Computed values

r2SCAN+rVV10 predicts that the etch step *PtCl + *Cl → PtCl2(g) (the Pt is an adatom, and takes Cl from the terrace) on Pt(111) with a terrace Cl coverage of 0.9 nm⁻² (1.07 nm² supercell) (remark: not checked against measurements; its electronic state is in doubt) has an energy change of the surface reaction up to the adsorbed products, without desorption of 0.18 eV and a reaction energy, final state the adsorbed product in its most stable form found of -0.18 eV.

r2SCAN+rVV10//rev-vdW-DF2 gives the reaction TiCpCl3* → TiCpCl2* + Cl* on Si-terminated TiSi(210) (axes b < c < a) (remark: this method puts whole depositions too far uphill) a reaction energy with each species adsorbed separately of -0.51 eV.

RPBE//rev-vdW-DF2 predicts that *C2H5 → *CH3CH + *H over Co(0001) (remark: not checked against measurements) has a reaction energy with each species adsorbed separately of -0.16 eV.

RPBE//rev-vdW-DF2 predicts that the reaction CHCHC(CC)CHCHCC* → CCHC(CC)CHCHCC* + H* on Ru(0001) (remark: not checked against measurements) has a reaction energy with each species adsorbed separately of -0.28 eV.

r2SCAN+rVV10//rev-vdW-DF2 gives the surface step N2H4* + Cl* → NH2NH* + HCl* on the (111) face of iridium (remark: not checked against measurements) a reaction energy with each species adsorbed separately of 0.95 eV.

optB88-vdW//rev-vdW-DF2 predicts that the reaction H2O* → OH* + H* on W(110) (remark: not checked against measurements) has a reaction energy with each species adsorbed separately of -1.30 eV.

r2SCAN+rVV10//rev-vdW-DF2 gives the surface reaction CH2CCCHCHC_ads → CHCCCHCHC_ads + H_ads on IrAl(110), Al/Ir termination (remark: not checked against measurements) a reaction energy with each species adsorbed separately of 0.00 eV.

rev-vdW-DF2 predicts that the reaction Ti(CH3CH(CH3)O)4* + H* → Ti(CH3CH(CH3)O)3* + CH3CH(CH3)OH* on Si-terminated C54-TiSi2(111) (remark: this method puts whole depositions too far uphill) has a reaction energy with each species adsorbed separately of 0.69 eV.

rev-vdW-DF2//r2SCAN+rVV10 predicts that the reaction MoO2Cl* → MoO2* + Cl* (further dissociation; following MoO2Cl2 → MoO2Cl* + Cl*; the grafted Mo is bonded to one N and one Ti of the surface) on clean TiN(100) (1.16 nm² supercell) (remark: not checked against measurements; other bonds change too) has a reaction energy of 0.93 eV.

HSE06-D3(BJ)//r2SCAN+rVV10 predicts that the reaction O-H* + HfCp2Cl2 → O-Hf(C5H5)Cl2* + CpH (HfCp2Cl2 = dichlorobis(cyclopentadienyl)hafnium) on hydroxylated (-111) surface of monoclinic ZrO2, with 4.5 bridging OH groups per nm² (surface cell area 1.33 nm²) (remark: not checked against measurements; other bonds change too; the gaseous product is hardly bound there) has a ΔEr for forming the adsorbed products from the non-interacting reactants of -1.29 eV.

optB88-vdW//rev-vdW-DF2 gives the formation of adsorbed carbon and boron atoms from adsorbed BC on aluminum-terminated RuAl(100) (remark: not checked against measurements) a reaction energy with each species adsorbed separately of 1.45 eV.

rev-vdW-DF2//r2SCAN+rVV10 predicts that the etch step *ReBr + *Br → ReBr2(g) (the Re is an adatom, and takes Br from the terrace) on Re(0001) with 3.8 Br per nm² on its terrace (1.05 nm² cell) (remark: not checked against measurements; the open-shell product is less sure) has an energy change of reaction through to fully separated products of 6.36 eV, a desorption energy of the product molecule of 6.00 eV and a desorption energy of the gas-phase product from its most stable adsorbed configuration found of 6.45 eV.

HSE06-D3(BJ)//r2SCAN+rVV10 with a ωB97M-V cluster correction predicts that the reaction O-H* + (O)2WCl3* → (O)3WCl2* + HCl (later ligand exchange; following O-H* + WCl5 → O-WCl4* + HCl and then O-H* + O-WCl4* → (O)2WCl3* + HCl; the grafted W is bonded to two O of the surface) on a-SiO2 with 4.1 OH/nm² (1.45 nm² supercell) (remark: not checked against measurements; may be largely strain; one patch of a glass that a learned potential made) has a net reaction energy to the desorbed, separated products of 1.17 eV, a pre-desorption reaction energy (to adsorbed products) of 0.76 eV and a desorption energy E_des (gaseous product) of 0.41 eV.

RPBE//rev-vdW-DF2 predicts that HCHO(ads) → CH2(ads) + O(ads) on hexagonal MoSi2(10-11) (Si termination) (remark: not checked against measurements) has a reaction energy with each species adsorbed separately of -1.03 eV.

RPBE//r2SCAN+rVV10 predicts that the ligand transfer O* + BF3 → O-BF2* + F*, which hands F to a top In atom (originally bonded to 5 O) on In2O3 (bixbyite), (111) surface, no adsorbates (1.78 nm² supercell) (remark: not checked against measurements; the ligand ends on another atom) has an energy of reaction, separated reactants to product of -0.89 eV.

r2SCAN+rVV10//rev-vdW-DF2 predicts that *HCO → *CH + *O over Mo(321) (remark: not checked against measurements) has a reaction energy with each species adsorbed separately of -1.70 eV.